DFT results

HSE predicts that BiNa2O6Ta [R3] has a theoretical bandgap of 2.75 eV.
GGA-PBEsol predicts that AlAuNi2 [P4/mmm] has a theoretical bandgap of 0.00 eV.
HSE predicts that Pd2ReTi3 [P4/mmm] has a theoretical bandgap of 0.00 eV.
PBEsol+SOC gives gadolinium vanadate (GdVO4) [P2/c] (using the GdTaO4 cell parameters) a theoretical bandgap of 1.85 eV.
PBE0 gives BaLi2Se2 [P-3m1] a theoretical bandgap of 4.19 eV.
r2SCAN+D3(BJ) predicts that GaKS4Sn [I-4] ((001) in-plane biaxial strain of -0.75%) has a theoretical bandgap of 3.01 eV. Experiment gives unstrained GaKS4Sn (cubic, Pa-3) a band gap of 2.1 eV.
WC predicts that GeK2Na2O4 [C2/m] (using the K2Na2SnO4 cell parameters) has a theoretical bandgap of 0.83 eV.
r2SCAN+rVV10 gives C2GeSi11 [R3m] (uniaxially strained by -0.8% along [0001]) a theoretical bandgap of 0.00 eV.
GGA-PBEsol gives AuInSe2 [R3m] (on the lattice of TlInSe2) a theoretical bandgap of 0.00 eV.
RS-DDH predicts that AlN3Sc2 [Pmmm] has a theoretical bandgap of 1.32 eV.
N12-SX predicts that InRuAs [P-62m] has a theoretical bandgap of 0.00 eV.
SOGGA11 predicts that O3PdSr [C2/m] ((010) in-plane biaxial strain of -1%) has a theoretical bandgap of 1.50 eV.
GGA-PBEsol predicts that AgGa2LiS4 [I-4] has a theoretical bandgap of 1.97 eV.
r2SCAN+D4 gives AlBNP [Pmm2] ((010) in-plane biaxial strain of -1%) a theoretical bandgap of 0.00 eV.
GGA-PBEsol predicts that scandium(III) selenide (Sc2Se3) [Immm] (uniaxially strained by -0.5% along [010]) has a theoretical bandgap of 0.40 eV. Experiment gives unstrained Sc2Se3 (Fddd) a band gap of 2.13 eV.
HSE gives In2N2P3Sc3 [C2/m] a theoretical bandgap of 0.00 eV.
DD-RSH-CAM+SOC predicts that LaMoN3 [Pmc21] has a theoretical bandgap of 1.55 eV.
HSE predicts that Ag2Bi2Cs3Rb [Pm] has a theoretical bandgap of 1.23 eV.
HSE predicts that HfNScSn [P63mc] has a theoretical bandgap of 0.00 eV.
vdW-DF-cx gives HgSiSr [P63/mmc] a theoretical bandgap of 0.00 eV.
GW (G₀W₀@PBE) predicts that CdMgSSe [P3m1] (pressure: 6 GPa) has a theoretical bandgap of 3.21 eV.
B3LYP predicts that Ba2BiO6Os [R-3] (uniaxially strained by -1.5% along [1-100]) (remark: not the ground state; doubtful: the cells may differ in a second way, such as a distortion that only some of them made, so their differences needn't come from the stated change) has a theoretical bandgap of 2.30 eV.
M06-HF gives MgSnPSb [I212121] (on the lattice of MgSnPAs) a theoretical bandgap of 4.97 eV.
r2SCAN+D3(BJ)-ATM predicts that Bi2NaRbTe4 [C2] has a theoretical bandgap of 1.11 eV.
HSE gives CuLaMgP2 [P3m1] a theoretical bandgap of 1.04 eV.
r²SCAN predicts that MoNb3Ru4 [P4/mmm] has a theoretical bandgap of 0.00 eV.
HSE predicts that CdS2Zn [Pmc21] has a theoretical bandgap of 2.64 eV.
GGA-PBEsol predicts that SeTe5Zn6 [Cm] has a theoretical bandgap of 0.90 eV.
PBEsol+DMFT gives LuCo4Ga [F-43m] a theoretical bandgap of 0.00 eV.
MS-B86bl predicts that B2NiPr [Amm2] (remark: not the ground state) has a theoretical bandgap of 0.00 eV.
TM predicts that As3In4N [R3m] ((0001) in-plane biaxial strain of -2.4%) has a theoretical bandgap of 0.00 eV.
r²SCAN predicts that Li3NaS4Sr2 [Cm] has a theoretical bandgap of 3.77 eV.